crystal; space group; system; functional; WF [eV]
LaScP2; R-3m, rhombohedral; (11-20) surface plane, 11.9 Å film; GGA-PBEsol; 3.7